Simulation summary

With DFT-PBE, we obtain for NbO₆Pb₂Sn (P4/mmm) a volume per atom of 14.1 Å³/atom.

With DFT-PBE, we obtain for Cs3NiCl5 (I4/mcm) a calculated band gap of 0.34 eV.

Calculations on Cd₃Se₂Te₂Zn (Amm2) (under uniaxial strain of -3.6% in the [001] direction, other dimensions fixed) with PET-OMAD-S+D3(BJ) (machine-learned potential) yield a strain energy Es of 7.590 meV atom⁻¹ and a uniaxial tensile stress (negative in compression) of -2.381 GPa.

With DFT (LDA), we obtain for Mg₃Se₄Zn (P4/mmm) a G_VRH of 47.30 GPa, a Hill-averaged Young's modulus of 116.8 GPa, a c11 of 136.8 GPa, a c12 of 42.51 GPa and a c13 of 40.89 GPa.